- tetragonal copper cadmium oxide (Cu2CdO4) in I41/amd: r²SCAN with spin–orbit coupling (remark: The undoped crystal's own electrons and holes change the coefficient by 10 μV/K or more up to 10¹⁹ per cm³ at 600 K and up to 10²⁰ at 900 K, and the second set's often at heavier doping and lower temperature too. Those values, of which some even have their sign reversed, hang on the gap, and on giving electrons and holes the same relaxation time. r2SCAN usually makes a gap too narrow. HSE06 gives these bands a gap of 2.40 eV) undoped carriers of each sign (600 K) 4.6e+17 per cm³, undoped carriers of each sign (900 K) 1.1e+19 per cm³
- rhombohedral ordered Mg0.2Cd0.8Te in R3m, at 300 kelvin: r²SCAN+rVV10 lattice thermal conductivity within one 100 nm grain (a) 2.3 W/(m K), lattice thermal conductivity within one 100 nm grain (b) 2.3 W/(m K), lattice thermal conductivity within one 100 nm grain (c) 1.4 W/(m K)
- C49 hafnium disilicide: r²SCAN (remark: without LO-TO splitting) highest zone-center phonon 454 cm-1
- monoclinic CsRb3Mg2Pb2 intermetallic in Pm: r²SCAN rms displacement at 298 K (Mg, a) 0.202 Å, rms displacement at 298 K (Mg, b) 0.171 Å, rms displacement at 298 K (Mg, c) 0.203 Å, rms displacement at 298 K (Pb, a) 0.213 Å, rms displacement at 298 K (Pb, b) 0.173 Å, rms displacement at 298 K (Pb, c) 0.206 Å
- tetragonal copper cadmium indium sulfide (CuCd2InS4) in I-42m: HSE06 with spin–orbit coupling undoped carriers of each sign (900 K) 5.4e+15 per cm³
- orthorhombic Sr3Mg3In8 intermetallic in Immm: r²SCAN resistivity at 300 K (a) 31 μΩ cm, resistivity at 300 K (b) 52 μΩ cm, resistivity at 300 K (c) 26 μΩ cm
- orthorhombic strontium niobium nitride (Sr2NbN3) in Cmc21: r²SCAN static dielectric constant 11.4
- orthorhombic Al2Se2S in Imm2: r²SCAN and r²SCAN+rVV10 (remark: signs depend on the cell's orientation) ions' part of the Pockels coefficient (r51) 1.00 pm/V, ions' part of the Pockels coefficient (r23) 0.01 pm/V, ions' part of the Pockels coefficient (r42) 0.10 pm/V, ions' part of the Pockels coefficient (r13) -0.19 pm/V, ions' part of the Pockels coefficient (r33) -0.21 pm/V
- tetragonal silver magnesium tin sulfide (Ag2MgSnS4) in I-4: r²SCAN percent change of axes for 1 percent of volume (a) 0.33, percent change of axes for 1 percent of volume (c) 0.35
- orthorhombic potassium palladium sulfide (K2PdS2) in Immm: r²SCAN mean on site force constant (K) 34 N/m, mean on site force constant (Pd) 184 N/m, mean on site force constant (S) 111 N/m
- monoclinic plutonium tribromide (PuBr3) in C2/m: r²SCAN+rVV10 energy above hull 0.0 meV/atom, cohesive energy 3.97 eV/atom, density 6.80 g/cm³, formation energy with spin-orbit coupling -1.907 eV/atom [expt.: PuBr3 (Cmcm): density 6.75 g/cm³ (298 K, X-ray), formation enthalpy -187.8 kcal/mol (298 K)]
- AgCuGa2Te2Se2 in C2: HSE06 with spin–orbit coupling undoped conductivity over relaxation time (600 K) 8.3e-05 ×10¹⁸ per Ω m s, undoped conductivity over relaxation time (900 K) 0.0052 ×10¹⁸ per Ω m s
- orthorhombic CaAg intermetallic in Cmcm: r²SCAN rms displacement along one axis at 298 K (Ca) 0.124 Å, rms displacement along one axis at 298 K (Ag) 0.129 Å
- Sc2TiO5 in Cmc21: r²SCAN electronic permittivity 4.40, ionic permittivity 14.3, refractive index 2.10, birefringence 0.037, reflectance below the gap 0.125, electronic polarisability 12.7 Å³ per formula unit
- orthorhombic zinc beryllium sulfide (ZnBeS2) in Pmn21: r²SCAN highest polar longitudinal frequency 610 cm-1
- KLiSi2O5 in P21, holes: HSE06 with spin–orbit coupling (remark: The holes are so heavy that they may hop rather than move in bands, which the calculation assumes) Seebeck coefficient at 900 K (doping 1e+18 per cm³) 861 μV/K, Seebeck coefficient at 900 K (doping 1e+19 per cm³) 662 μV/K, Seebeck coefficient at 900 K (doping 1e+20 per cm³) 464 μV/K, Seebeck coefficient at 900 K (doping 1e+21 per cm³) 263 μV/K
- tetragonal barium magnesium disilicate (Ba2MgSi2O7) in P-421m: HSE06 electronic permittivity 2.73, refractive index 1.65, birefringence 0.028, reflectance below the gap 0.060, electronic polarisability 16.0 Å³ per formula unit
- rhombohedral bismuth tin selenide (Bi2SnSe4) in R-3m, valence-band holes: r²SCAN with spin–orbit coupling (remark: The undoped crystal's own electrons and holes change the coefficient by 10 μV/K or more up to 10¹⁹ per cm³ at 300 K, up to 10²⁰ at 600 K and up to 10²⁰ at 900 K, and the second set's often at heavier doping and lower temperature too. Those values hang on the gap, and on giving electrons and holes the same relaxation time. r2SCAN usually makes a gap too narrow. HSE06 gives these bands a gap of 0.20 eV) Seebeck coefficient at 300 K (doping 1e+18 per cm³) 162 μV/K, Seebeck coefficient at 300 K (doping 1e+19 per cm³) 343 μV/K, Seebeck coefficient at 300 K (doping 1e+20 per cm³) 192 μV/K, Seebeck coefficient at 300 K (doping 1e+21 per cm³) 83 μV/K
- tetragonal barium hafnium oxide (Ba2HfO4) in I4/mmm, electrons in the conduction band: r²SCAN with spin–orbit coupling Seebeck coefficient at 600 K (doping 1e+18 per cm³) -529 μV/K, Seebeck coefficient at 600 K (doping 1e+19 per cm³) -334 μV/K, Seebeck coefficient at 600 K (doping 1e+20 per cm³) -170 μV/K, Seebeck coefficient at 600 K (doping 1e+21 per cm³) -90 μV/K
- tetragonal actinium oxybromide (AcOBr) in P4/nmm: r²SCAN nearest neighbours (Ac–O) 2.49 Å, nearest neighbours (Ac–Br) 3.40 Å
- MgCd2ZnO4 in Imma, holes: r²SCAN with spin–orbit coupling (remark: The undoped crystal's own electrons and holes change the coefficient by 10 μV/K or more up to 10¹⁸ per cm³ at 900 K, and the second set's often at heavier doping and lower temperature too. Those values hang on the gap, and on giving electrons and holes the same relaxation time. r2SCAN usually makes a gap too narrow. HSE06 gives these bands a gap of 1.92 eV) Seebeck coefficient at 600 K (doping 1e+18 per cm³) 790 μV/K, Seebeck coefficient at 600 K (doping 1e+19 per cm³) 592 μV/K, Seebeck coefficient at 600 K (doping 1e+20 per cm³) 395 μV/K, Seebeck coefficient at 600 K (doping 1e+21 per cm³) 204 μV/K
- orthorhombic gold tin sulfide (Au2SnS3) in Cmc21: HSE06 with spin–orbit coupling undoped carriers of each sign (900 K) 7.2e+14 per cm³
- tetragonal cobalt distannide (CoSn2) in I4/mcm: r²SCAN theoretical band gap with spin-orbit coupling 0.00 eV
- monoclinic BeGeAsP in Cc: r²SCAN (remark: signs depend on the cell's orientation) Pockels coefficient (r23) -1.24 pm/V, Pockels coefficient (r13) 1.22 pm/V, Pockels coefficient (r42) -1.12 pm/V, Pockels coefficient (r51) 1.10 pm/V, Pockels coefficient (r11) -0.48 pm/V, Pockels coefficient (r62) 0.15 pm/V